{"compound": "In2ClBr", "space_group": "Amm2", "system": "sheet, 1 layer", "method": "vdW-DF-cx", "remark": "doubtful", "electron affinity (EA) [eV]": 2.4}
{"compound": "MnFeNi2", "space_group": "P4mm, #99", "method": "DFT-PBE", "mean density of states in a window of roughly ±0.2 eV centred on EF [states/eV per atom]": 1.376, "average band velocity magnitude at EF [10⁵ m/s]": 2.053, "spin polarisation of the electronic states near the Fermi level [%]": 28.76, "max. atomic spin moment ms [Bohr magnetons]": 2.260}